Formula & Space group & Case & Method & Remark & Highest phonon wavenumber at q = 0 (without LO–TO splitting) [cm-1] \\
\hline
ordered Sr₀.₅Ca₀.₅O & P4/mmm, #123 & on the lattice of CaCdO2 & DFT-HSE06 & without LO-TO splitting & 467 \\
Zn₇S₅Te₂ & R3m, #160 & - & Stillinger-Weber (force field) & without LO-TO splitting & 448 \\
Cs₂LiTlCl₆ & Fm3̄m, #225 & - & DFT-PBEsol & without LO-TO splitting & 262 \\
SrCaBi4O8 & Cm & +2.4% biaxial strain in the (100) plane, other dimensions held & PET-OMAD-S+D3(BJ) (machine-learned potential) & without LO-TO splitting & 652 \\
AgCuZnSiSe₄ & I4̄, #82 & - & PET-OMAD-S (machine-learned potential) & without LO-TO splitting & 392 \\
Hf₂MoPd & Fm3̄m, #225 & - & PET-OMAD-S (machine-learned potential) & without LO-TO splitting & 181 \\
YPt4Ag & F-43m & - & PET-MAD-S 1.6 (machine-learned potential) & without LO-TO splitting & 249 \\
K₂SnH₆ & P3̄m1, #164 & - & PET-OMat-S+D3(BJ) (machine-learned potential) & without LO-TO splitting & 1546 \\
Co₂N & Pnnm, #58 & - & PET-OMat-S (machine-learned potential) & without LO-TO splitting & 628 \\
Zr₂NbMoN₄ & Pmm2, #25 & - & PET-OMat-S (machine-learned potential) & without LO-TO splitting & 629 \\
Ta8Si3C & P422 & - & DFT-r2SCAN & without LO-TO splitting & 473 \\
Ta₁₀NbV & C2/m, #12 & - & DFT-PBEsol & without LO-TO splitting & 201 \\